At the r2SCAN+rVV10 level, a free-standing (-101) film of 12 cation layers cut from monoclinic (P21/c) HfO2 (bare) (remark: not checked against measurements) shows a surface stress σ_s parallel to the 5.18 Å side of the cell (+ tensile, − compressive) of -2.06 N/m, a surface stress perpendicular to the 5.18 Å cell edge (tensile positive) of 5.57 N/m and a magnitude of the surface stress f_xy (x along the 5.18 Å cell edge) of 0.01 N/m.